DFT results

| compound | symmetry | method | result |
|---|---|---|---|
| rhombohedral Cs2KGa3F12 | R-3m | DFT-r2SCAN | electron density of states mass 0.55 m_e; effective density of conduction states at 300 K 1e+19 per cm³; distance to the next conduction band 3.03 eV; hole mass 27 m_e; hole density of states mass 31 m_e; effective density of valence states at 300 K 4.4e+21 per cm³ |
| tetragonal CaPuV2O8 | I-4m2 | DFT-r2SCAN | electron density of states mass 6.6 m_e; effective density of conduction states at 300 K 4.3e+20 per cm³; distance to the next conduction band of its spin 0.03 eV; distance to the conduction bottom of the other spin 0.92 eV; hole mass 12 m_e; hole density of states mass 11 m_e |